Calculations on Fr2CuAgTiTe4 (C222) with PET-MAD-S 1.6+D3(BJ) (machine-learned potential) yield an isotropic shear modulus μ (Hill approximation) of 14.38 GPa, an E_Hill of 36.02 GPa, a maximum phonon frequency at Γ (simulation cell) of 271.2 cm^-1, an excess enthalpy over a mechanical mixture of C222 Fr2Cu2TiTe4 and C222 Fr2Ag2TiTe4 of 0.438 meV atom⁻¹, a Poisson's ratio from the Hill-averaged bulk and shear moduli of 0.252 and a longitudinal sound velocity v_l (polycrystalline) of 2.634 km/s.
With GGA-PBEsol, we obtain for Sr2RuTlO6 (Fm-3m) (remark: not the ground state; without LO-TO splitting) a highest optical phonon frequency at Γ of 785 cm^-1.
Calculations on Hf2GeTiO8 (Cmm2) with GGA-PBEsol (remark: doubtful: two programs disagree under PBEsol) yield a static k value of 49.0.
With SCAN+rVV10, we obtain for MgCdV2O7 (C2) (remark: doubtful) a m_h* (harmonic average over directions) of 3.099 m_e.
With HSE06 hybrid DFT, we obtain for CaMnRhP2 (I-4m2) (+0.5% uniaxial deformation along [100]) a theoretical band gap of 0.00 eV.
With HISS+SOC, we obtain for Ba2Sb (Fm-3m) a lowest Γ-point phonon frequency excluding acoustic modes (imaginary reported as negative) of 79.91 cm^-1.
With SCAN+rVV10, we obtain for rhombohedral Al4C3 (R-3m) (+0.75% biaxial strain in the (11-20) plane) a theoretical smallest direct gap of 2.285 eV.
With r2SCAN meta-GGA, we obtain for Sc2AgGa3 (Pmm2) (at 4 GPa) (remark: without LO-TO splitting) a highest optical phonon frequency at Γ of 263 cm^-1.
Calculations on LiCu2PSe4 (I-42m) with GGA-PBEsol (remark: doubtful) yield a m_h* (harmonic average over directions) of 0.511 m_e.
With r2SCAN meta-GGA, we obtain for La2ScAg3 (P4/mmm) a ρλ figure of merit for c-axis transport of 16.66 10⁻¹⁶ Ω m².
Calculations on Si2TeS3 (Cm) with optPBE-vdW yield a maximum phonon frequency at Γ (simulation cell) of 556.8 cm^-1.
With vdW-DF-C09, we obtain for Zn5SSe3Te (R3m) a DOS near E_F (about ±0.2 eV) of 0.166 states/eV per atom.
With PBE0-1/3, we obtain for CaMgAsBr (P4/nmm) a theoretical smallest direct gap of 3.420 eV.
With rVV10, we obtain for TiSnPtSe6 (P312) (remark: doubtful: it relaxed to a cell whose proportions differ from the given one's by over 8%) an E_f of -0.51 eV atom⁻¹.
With r2SCAN meta-GGA, we obtain for Cs2SeCl4Br2 (I4/mmm) ((001) in-plane biaxial strain of -1.5%) an E_strain of 0.960 meV atom⁻¹ and an average in-plane stress (σ_xx + σ_yy)/2 (tensile > 0) of -0.324 GPa.
Calculations on Pd2In3 (P-3m1) ((0001) in-plane biaxial strain of -2.4%) with GGA-PBEsol yield a DOS near E_F (about ±0.2 eV) of 0.271 states/eV per atom.